MS-B86bl predicts that TiZrAs₂Se₂ [C2/c] has a calculated E_gap of 0.00 eV.
vdW-DF2 gives NbCoGe [Pnma] (+0.75% uniaxial strain along [001]) an average DOS within approximately ±0.4 eV of the Fermi level of 0.627 states/eV per atom.
GW (G0W0@r²SCAN) gives C10H12N2 [Cc] (at 1.5 GPa) a calculated E_gap of 4.72 eV.
SevenNet-l3i5 (machine-learned potential) predicts that AlIn₂ScN₄ [P4/mmm] (remark: without LO-TO splitting) has a highest phonon wavenumber at q = 0 (without LO–TO splitting) of 510 cm^-1.
r²SCAN gives Sc₅Sb [Cmmm] (at the lattice parameters of Ti₅Sb) an average DOS within approximately ±0.2 eV of the Fermi level of 1.312 states/eV per atom.
MACE-MPA-0 (machine-learned potential) predicts that SrCu7O12 [Im-3] has a polycrystalline longitudinal elastic wave velocity vl of 6.159 km s⁻¹, an aggregate shear-wave velocity VS of 3.023 km s⁻¹ and a Debye characteristic temperature from elastic data of 467.4 K.
GGA-PBEsol predicts that orthorhombic RuSrO₃ ([010]–[100] shear strain: +2.25%) has an average nearest-neighbor distance of 2.073 Å, a shortest Ru nearest-neighbour distance of 1.974 Å and a distance from Ru to its farthest first-shell neighbor of 1.985 Å.
HSE predicts that Fe₁₇Sc₂ [R3̄m] has a calculated E_gap of 0.00 eV.
BEEF-vdW predicts that Ga₄NAs₃ [Pmm2] has a V/N of 20.6 Å^3/atom.
PET-OMat-S (machine-learned potential) predicts that Ni₂PtCo [I4̄m2] has a bulk modulus of 181 GPa.
DFT-LDA predicts that AlCsS₂ [C2/c] (-0.75% uniaxial deformation along [010]) has a hole effective mass mh* harmonically averaged over directions of 1.886 m0.
MACE-MPA-0 (machine-learned potential) gives TaHfNa₂O₆ [P4/mmm] (remark: without LO-TO splitting) a highest phonon wavenumber at q = 0 (without LO–TO splitting) of 793 cm^-1.
GGA-PBEsol gives palmierite-type Nb₂Ba₃O₈ (biaxially strained by -0.5% in the (0001) plane) a me* of 0.43 m0.
HSE06+D3(BJ) gives Au₂SiO₃ [P2₁/m] a calculated minimum vertical band gap of 2.279 eV.
r²SCAN predicts that GaFe₄Ti₃ [P4/mmm] (biaxially strained by +3% in the (001) plane) has a power reflection coefficient at 589 nm of 57.18 %, a 589 nm refractive index of 5.007, an imaginary part of the refractive index at 589 nm of 3.270, a 193 nm refractive index of 1.048 and an imaginary part of the refractive index at 193 nm of 2.171.
rVV10 predicts that C₄O₂Se₄ [P2₁/c] (biaxially strained by -0.75% in the (010) plane) has a strain energy of 0.352 meV per atom and an average in-plane stress (tensile positive) of -0.411 GPa.